{"compound": "amorphous InGaZnO4 of low density (5.53 g/cm³)", "system": "Ga atom (neighbours O at 1.76, 1.77 and 1.80 Å; nearest metal Ga at 2.94 Å; 2.39 Å from the defect) at an O vacancy (charge +2; the missing O was bonded to 1 In, 1 Ga and 2 Zn; nearest metals Ga at 2.4 Å, In at 2.5 Å, Zn at 2.5 Å, Zn at 2.8 Å and Ga at 3.2 Å)", "method": "LAK ΔSCF on r2SCAN geometries", "remark": "not checked against measurements; a learned potential made the glass; without the cell's charged background, about 0.2 eV higher per unit of positive charge", "Ga 2p XPS binding energy shift vs. the mean over Ga atoms in the defect-free film [eV]": 0.96}
{"compound": "amorphous In-Ga-O with In:Ga = 3:1", "system": "Ga atom (with a share of the trapped electrons; neighbours O at 1.85, 1.87 and 1.97 Å; nearest metal Ga at 2.97 Å; 1.62 Å from the defect) at an O vacancy (charge 0; the missing O was bonded to 2 In and 1 Ga; nearest metals Ga at 1.6 Å, In at 2.0 Å, In at 2.2 Å, Ga at 3.0 Å and In at 3.5 Å)", "method": "r2SCAN ΔSCF", "remark": "not checked against measurements; a learned potential made the glass", "Ga 2p XPS binding energy shift vs. the mean over Ga atoms in the defect-free film [eV]": -0.60}